First-principles data

Hf₄GaN₃ (101̄0) (P6₃/mmc, hexagonal) / r2SCAN meta-GGA / surface energy γ 1.85 J/m2
MgIn2S4 (Imma), (211) surface / r2SCAN meta-GGA / surface energy γ 0.59 J/m2
Nb6InAl (Pm-3), (100) surface / r2SCAN meta-GGA / surface energy γ 2.06 J/m2
spinel Rh₂CdO₄ (2 1 1) / r2SCAN meta-GGA / surface energy γ 1.84 J/m2